Simulation summary

[DD-PBE0 on HSE06 geometries] HfSiO4 (space group I41/amd), vacancy of O, charge -1, spin 1/2, about Cs symmetry, nucleus: Si with 3 O at 1.69 Å, 2.91 Å from the atom with the most spin (remark: this charge is never the stable one; the isotropic part lacks core polarization): isotropic part of the ²⁹Si hyperfine tensor = -1.69 MHz, ²⁹Si dipolar hyperfine coupling T (A∥ = a_iso + 2T) = -7.64 MHz
[CCSD(T)//ωB97X-D3(BJ)] the gas-phase dissociative ionization e⁻ + MgCl(OEt) → MgCl + OEt⁺ (rearranged) + 2 e⁻ (remark: not checked against measurements): thermochemical threshold Eth(0 K) = 10.48 eV
[HSE06 + transition-state theory with a kT/h prefactor] V_O near the a-HfO2/a-InGaZnO4 interface, 1.0 Å into the amorphous InGaZnO4 from interface 1, total charge +1, reaction: H in the O vacancy → the vacancy + H on a nearby anion (remark: one path at one site in one model; may include a change elsewhere in the stack; the products have a lower arrangement; not checked against measurements): log10 of the backward rate constant in s⁻¹, including ZPE correction, at 125 °C = 3.3, log10 of the backward rate constant in s⁻¹, including ZPE correction, at 400 °C = 7.4
[r2SCAN] amorphous oxide of Ga and Zn in the atomic ratio 1:1, Zn atom (with a share of the trapped electrons; neighbours O at 2.00, 2.09 and 2.10 Å; nearest metal Zn at 2.50 Å; 4.71 Å from the defect) at interstitial H (charge -1; as a hydroxyl; nearest metals Ga at 2.3 Å, Zn at 2.5 Å, Zn at 2.8 Å, Zn at 2.9 Å and Zn at 3.0 Å) (remark: not checked against measurements; a learned potential made the glass; metals trap two of the electrons, and in HSE06 such forms are almost never as stable as charge +1; includes a lasting rearrangement of the glass; without the cell's charged background, about 0.2 eV higher per unit of positive charge; with the core hole its sign may differ): Zn 1s binding energy shift in the initial-state approximation, relative to the Zn mean in the pristine film = 0.76 eV, Zn 1s BE shift (initial state only, same atom, defective minus pristine) = 0.61 eV
[HSE06 (relaxed in HSE06)] O-site N dopant in amorphous InGaZnO (In/Ga/Zn = 3/2/1), at an O site originally bonded to Ga at 1.85 Å, Ga at 1.97 Å, In at 2.25 Å, In at 2.63 Å (remark: a learned potential made the glass; not checked against measurements, and a related check on crystals missed; one site in one model; includes a lasting rearrangement of the glass): ΔE_rxn of O vacancy filling (½N2 reference, charge 0 → -1, EF = EC, negative when favored) = -0.42 eV, ΔE_rxn of O vacancy filling (½N2 reference, charge +2 → -1, EF = EC, negative when favored) = -0.30 eV
[rev-vdW-DF2//r2SCAN+rVV10] HNMe2 adsorbed on dried amorphous SiO2, with strained, exposed Si and 1.4 free OH per nm², coverage 0.69 per nm², intact (remark: the same calculation in r2SCAN+rVV10 missed its lab check; one small patch, and a learned potential made the glass; the surface is metastable, as it has a lower form): binding energy to the surface (negative if bound) = -1.88 eV
[r2SCAN+rVV10] SiMe3(OEt) adsorbed on TiN(111), with a full layer of O in the places of the next N, and H on one O in three, coverage 1.08 per nm², intact (remark: an idealized termination): shortest O-H···O hydrogen bond length, from surface H to acceptor O = 1.67 Å, largest adsorption-induced change in C-O bond length = 0.024 Å, largest adsorption-induced change in Si-O bond length = 0.021 Å
[r2SCAN on r2SCAN+rVV10 geometries] porous organosilicate glass (SiCOH) with two methyl groups to three Si (modelled as Si27C18O45H54), one NH3 molecule, at one cell's lowest site, centred 2.67 Å from the nearest atom of the undisturbed glass, closest contact H to H 2.64 Å (remark: not checked against measurements; the glass is a bond-switching model): E_sol (vs. free gas, < 0 if bound) = -0.21 eV
[PBE0-D3(BJ)] the gas-phase reaction Rh(acac)3 → Rh(acac)2(CH3) + CH3C(O)CHCO, acac: acetylacetonate (remark: not checked against measurements): ΔH_298K of reaction = 202.4 kJ/mol, ΔS_reaction (T = 298 K, P = 1 bar) = 231 J/(mol K)
[PBEsol on r2SCAN geometries] W2C (tungsten semicarbide) (space group P-31m, no. 162), Mo_W, rich limits set by the pure elements or spontaneous vacancies, ignoring other compounds (remark: not checked against measurements): solution energy of Mo under W-rich conditions, relative to bulk Mo = -0.22 eV, solution energy of Mo under C-rich conditions, relative to bulk Mo = -0.33 eV
[LAK on r2SCAN geometries] amorphous Ga2O3, Ga atom (bonded to 4 O; to 5 O without the defect; 2.44 Å from the defect) at an O vacancy (charge +2; the missing O was bonded to 3 Ga; nearest metals Ga at 1.8 Å, Ga at 2.2 Å, Ga at 2.4 Å, Ga at 2.4 Å and Ga at 3.2 Å) (remark: such values missed their lab check; a learned potential made the glass; includes a lasting rearrangement of the glass): ⁷¹Ga quadrupole coupling constant (C_Q) = 14.2 MHz
[RPBE//rev-vdW-DF2] RuCp adsorbed on Ru(10-15) (remark: the same calculation in rev-vdW-DF2 missed its lab check): ΔEf (vs. Ru(s), CH4(g), H2(g)) = 5.11 eV
[scalar-relativistic MP2] iodine–barium neutral-atom pair in isolation, lowest electronic state found, spin-unrestricted (remark: less sure, as one determinant describes the pair poorly; unlike r2SCAN's): Nα − Nβ at R = 0.8 Å = 7
[r2SCAN] a-InGaZnO (In:Ga:Zn = 3:1:1), Ga atom (neighbours O at 1.83, 1.83 and 1.92 Å; nearest metal In at 3.05 Å; 1.63 Å from the defect) with the most spin in its sphere at an O vacancy (charge +1; the missing O was bonded to 2 In, 1 Ga and 1 Zn; nearest metals Ga at 1.6 Å, In at 2.2 Å, In at 2.3 Å, Zn at 2.6 Å and Ga at 3.2 Å) (remark: a learned potential made the glass; the structure isn't a minimum in HSE06; it may ionize in a larger cell; this form is never the stable one in HSE06): local s spin magnetization inside the PAW sphere = 0.110 electrons, p-electron spin moment of the atom within its PAW sphere = 0.098 electrons, nd↑ − nd↓ in the atom's PAW sphere = 0.003 electrons
[ωB97M-V//PBE0-D3(BJ)] gaseous MoOBr2: energy of the broken-symmetry singlet relative to the triplet = 26.4 kJ/mol
[LAK on r2SCAN geometries] InGaZnO4 quenched into the amorphous state at 270 K ps⁻¹, In atom (with a share of the trapped electrons; neighbours O at 1.99, 2.20 and 2.21 Å; nearest metal Zn at 2.53 Å; 4.02 Å from the defect) at interstitial H (charge -1; as a hydroxyl; nearest metals Zn at 2.1 Å, Ga at 2.3 Å, Ga at 2.5 Å, In at 2.9 Å and In at 3.2 Å) (remark: such values missed their lab check, which had only other elements; a learned potential made the glass; metals trap two of the electrons, and in HSE06 such forms are almost never as stable as charge +1; includes a lasting rearrangement of the glass; the sign means little, as η is near 1): ¹¹⁵In nuclear quadrupole coupling constant (C_Q) = -370 MHz, quadrupolar asymmetry parameter ηQ = 0.99
[ωB97M-V/SMD//B3LYP-D4 with no outer waters] neutral complex [NbO(NH2OH)(OH)3(H2O)] in water, distorted octahedral, singlet, ligand bound by 1 O on N, protonated at amine N; ligand, in any protonation state: hydroxylamine: HOMO energy = -10.550 eV, LUMO eigenvalue (state may have diffuse character) = 0.660 eV, continuum solvation energy = -225.2 kJ/mol, total dipole μ_tot = 17.60 D
[B2GP-PLYP-D3(BJ)//ωB97X-D3(BJ)] the gas-phase dissociative electron attachment e⁻ + GaMe2(OSiMe3) → GaMe2 + OSiMe3⁻ (remark: not checked against measurements): thermochemical threshold Eth(0 K) = 2.02 eV
[PBEsol ΔSCF on r2SCAN+rVV10 geometries] NH2/NH-terminated β-Si3N4(0001) with 6.0 NH2 nm⁻² and 6.0 NH nm⁻², Si atom (bonded to 2 Cl, and to N of the surface) of intact adsorbed SiCl2, coverage 0.67 per nm² (remark: not checked against measurements; at best metastable, as a reacted form is lower): shift in Si 2p3/2 core ionisation energy relative to silicon attached to 2 Cl in SiCl2 gas = -3.99 eV
[r2SCAN] TaN (tantalum mononitride) (space group P-62m, no. 189): frozen-ion bulk modulus K (uniform strain) = 334 GPa
[HSE06+rVV10 on r2SCAN+rVV10 geometries] one Fe atom on free-standing monolayer 1H-MoTe2 with one Te vacancy in the upper face (remark: the same calculation in r2SCAN+rVV10 missed its lab check): maximum binding energy over all sites, relative to the free atom (positive = bound) = 3.91 eV, transition-state energy relative to the isolated atom, for passage through the sheet = -1.06 eV, energy at the global minimum site vs. adatom on the pristine sheet = -2.78 eV, saddle-point energy for permeation through the sheet, relative to an adatom on the pristine sheet = 0.06 eV
[rev-vdW-DF2] the reaction CHNH* → HCN* + H* on Si/Ti-terminated Ti5Si3(0001) (remark: the program warned about an electronic state): N-H bond length in the transition state (breaking bond) = 1.26 Å, magnitude of the TS imaginary frequency with the slab atoms held fixed = 1082 cm⁻¹, net charge on the adsorbate at the saddle point (Bader partitioning) = -1.68 e, ZPE difference between transition state and initial state = -0.17 eV
[RPBE//rev-vdW-DF2] Si-terminated hexagonal MoSi2(10-11) with adsorbed CH3N (remark: the same calculation in rev-vdW-DF2 missed its lab check): E_f [CH4(g)/NH3(g)/H2(g) reference] = 0.98 eV
[scalar-relativistic MP2] an isolated pair of neutral Si and Ar atoms, lowest electronic state found, head-on collision, by centre-of-mass energy (remark: not checked against measurements): r_min at 1000 eV = 0.4273 Å, r_min at 3000 eV = 0.262 Å